First-principles data

Task: estimate the r²SCAN-D4//ωB97X-D3(BJ) result for the reaction SnHCl(g) + e⁻ → SnCl⁻(g) + H(g) (remark: not checked against measurements).
Answer: thermodynamic threshold (T = 0 K) 1.01 eV

Q: What does r²SCAN molecular dynamics give for the recoil ejection of Si(OH) from the surface of Si(111), with one OH on each top Si atom (single trajectory, recoil energy 7.871 eV, whole Si(OH) group kicked along the outward surface normal, 3 Si–Si bonds to the surface, group's Si atom 2.15 Å below the topmost atom, 1.15 nm² cell, 0 K)?
A: The out-of-plane translational kinetic energy of the Si(OH) group at time 113.8 fs is 0.87 eV.

Task: estimate the r2SCAN meta-GGA result for missing O atom near the interface of amorphous Al2O3 with amorphous SiO2 (d = 3.7 Å into a-Al2O3 from interface 1, 3 Al nearest neighbors, E_F − E_V(a-Al2O3) = 0, O2-molecule chemical potential) (remark: one site in one model; includes a wider rearrangement of the stack; not converged with the cell's size; a lower structure may be missing; not checked against measurements).
Answer: ΔE_f, charge state +2 1.28 eV

Task: estimate the B2GP-PLYP-D3(BJ)//ωB97X-D3(BJ) result for the gas-phase dissociative electron attachment e⁻ + VO(OMe)2 → VO(OMe) + OCH3⁻ (remark: not checked against measurements).
Answer: thermodynamic threshold (T = 0 K) 3.03 eV

Q: What does RPBE//rev-vdW-DF2 give for the surface step CH2C(ads) → CHC(ads) + H(ads) on CsCl-structured RuSi(110) with mixed Ru/Si termination (remark: not checked against measurements)?
A: The surface reaction energy ΔE, each adsorbate in its own cell is 0.91 eV.

Task: estimate the r2SCAN meta-GGA result for Mg substituting for Ga at an a-type threading edge dislocation (TED) in gallium mononitride [P6_3mc] (Burgers vector 1/3⟨11-20⟩, line along [0001], glide plane (1-100), core structure: 5/7 ring, one defect per 10.4 Å of line).
Answer: Mg nearest-neighbour distance at the dislocation core (q = 0) 2.09 Å, Löwdin atomic charge of Mg at the dislocation core (defect charge state 0) 1.62 e, core-centre distance of the minimum-energy site, charge 0 3.7 Å and percentage excess in Voronoi volume, in the pristine core, at its preferred site in charge state 0 14.3 %

Task: estimate the a mean-field microkinetic model on RPBE//rev-vdW-DF2 (worse than guessing on published processes) result for thermally activated (plasma-free) ALD of RuAl on RuAl(100) with Al termination, half-cycles in the order RuF5, Al(CH3)3 (doses: 10 Pa for 2 s then 100 Pa for 10 s, with 5 s purges) (remark: this model missed its lab check; saturation is unsure, as dense layers rebuild the surface; no growth of RuAl, with solid C favoured; that may be false, as this functional puts deposition too far uphill; not yet steady).
Answer: net Al atom uptake per ALD cycle at 300 °C -0.040 atoms/nm² and net Ru atom uptake per ALD cycle at 300 °C 0.00 atoms/nm²

Q: What does optB88-vdW//rev-vdW-DF2 give for the elementary step C2H5* + * → C2H4* + H* on Rh(111) (remark: the same calculation in rev-vdW-DF2 missed its lab check)?
A: The E_a from the adsorbed reactant is 0.48 eV.

Task: estimate the PBEsol ΔSCF on r²SCAN+rVV10 geometries result for an O atom (bonded to H and C, and to Zn of the surface; donating an H bond to O) of intact adsorbed MeOH on hydroxylated wurtzite ZnO(0001), with 5.6 bridging OH per nm² (coverage 0.92 per nm²) (remark: the slab has an unscreened polarization field; the slab's own field lowers the top's lines by roughly 0.2 eV against the substrate's; a bond of the surface opens).
Answer: O 1s core ionization energy (relative to the vacuum level of the surface with no adsorbate, calibrated using one experimental peak) 536.03 eV and O 1s CLS relative to the substrate component 2.50 eV

Task: estimate the DFT (PBEsol) result for Sn_i diffusion in baddeleyite-type hafnium(IV) oxide (path: the lowest for long-range travel along one line, charge 0) (remark: not checked against measurements).
Answer: migration barrier 2.21 eV, pressure derivative of the migration barrier, dE_m/dP 8.0 Å³, biaxial strain sensitivity of the activation energy for migration, (001) plane, tension positive -187 meV/% and dE_m/dε (uniaxial stress ∥ [100], tensile ε > 0) -51 meV/%

Q: What does r²SCAN+rVV10 give for one V atom on free-standing pristine monolayer 1H-MoTe2 (remark: not checked against measurements; a trap on the path costs more to leave; assumes that the spin changes freely)?
A: The trans-sheet penetration energy barrier measured from the as-landed position is 1.00 eV.

Q: What does HSE06 on r²SCAN geometries give for a Ga atom (bonded to 4 O; 3.36 Å from the defect) at interstitial H (charge +1; as a hydroxyl; nearest metals Zn at 2.4 Å, Zn at 2.5 Å, Zn at 2.7 Å, In at 3.1 Å and Ga at 3.4 Å) in a-InGaZnO4 at a low density of 5.53 g/cm³ (remark: such values missed their lab check; a learned potential made the glass; includes a lasting rearrangement of the glass)?
A: The gallium-71 quadrupolar coupling C_Q is -20.2 MHz.